single gas-phase pair of neutral He and Cu atoms, lowest state found, positive when the dipole vector (− to +) points toward Cu by scalar-relativistic r2SCAN => dipole moment at R = 0.6 Å -1.38 D, dipole moment at R = 0.7 Å -1.71 D, dipole moment at R = 0.8 Å -2.00 D, dipole moment at R = 0.9 Å -2.21 D, dipole moment at R = 1 Å -2.33 D, dipole moment at R = 1.1 Å -2.39 D
clean Pt(111), etch step CHF3(g) → CHF2 (on 1 Pt) + F (on 1 Pt) (CHF3 breaking its C-F bond), A = 1.07 nm² per surface cell by r2SCAN+rVV10 (remark: its electronic state is in doubt) => ZPVE correction to the activation barrier from the adsorbed state -0.10 eV, change in zero-point energy from the separated reactants to the transition state -0.10 eV, ZPE correction to the adsorption energy before reaction 0 eV, zero-point vibrational energy correction to the reaction energy, separated reactants to product -0.04 eV
gas-phase dissociation SiF3(dmp)⁺ (rearranged) → SiF2(dmp)⁺ + F, dmp: 3-dimethylaminopropyl by ωB97M-V//ωB97X-D3(BJ) (remark: not checked against measurements) => 0 K dissociation energy 3.33 eV
H-terminated Si(110) (one H per top-layer Si atom), reaction Si-H* + SiH3Cl → Si-SiH2Cl* + H2, 1.25 nm² supercell, gas pressure 10 Pa by transition-state theory on ωB97M-V//r2SCAN+rVV10 (remark: r2SCAN+rVV10 missed its lab check on sticking probabilities; with estimated vibrations) => log10 k_fwd (k_fwd in s⁻¹, adsorbed reactant) at 250 °C -12.2
a bilayer of WSSe (S-W-Se from the bottom) on WSe2 in AbA CaC stacking, sites lettered from the bottom, anions in capitals, strained to a common lattice by optB86b-vdW (remark: not checked against measurements) => VB edge position relative to E_vac on the upper side -4.530 eV, CBM energy referenced to the top-surface vacuum level -3.625 eV
gaseous Zn(NHMe), name: (methylamido)zinc by ωB97M-V//ωB97X-D3(BJ) (remark: not checked against measurements) => vertical EA 1.11 eV, AEA 1.27 eV, first VDE of the corresponding monoanion 1.44 eV
InGaZnO4 (P2/m), interstitial N, with its cations ordered, net spin 1 μB at charge +2 and 2 μB at charge +1, in a metastable form at charge +2 by HSE06 + one-dimensional multiphonon theory (remark: one charge is never the lowest (negative U); other routes probably dominate; such values missed their lab check badly, and real capture can be far faster) => electron capture cross-section σn at room temperature via direct multiphonon emission, defect charge q = +2 before capture 2.4e-16 cm², electron capture cross-section σn at 150 K via direct multiphonon emission, defect charge q = +2 before capture 2.9e-16 cm², electron capture cross-section σn at 450 K via direct multiphonon emission, defect charge q = +2 before capture 2.3e-16 cm², nonradiative electron capture coefficient at room temperature, direct multiphonon emission, for a center initially in charge state +2 5.7e-09 cm³/s, apparent activation energy for thermally activated electron capture, from σn(T) near 300 K, capture at charge +2 0.00 eV
the reaction acac* → CH3C(CH)O* + CH3CO* on Ir(111), acac: acetylacetonate by r2SCAN+rVV10//rev-vdW-DF2 (remark: not checked against measurements) => ΔE_rxn (species adsorbed separately) -0.80 eV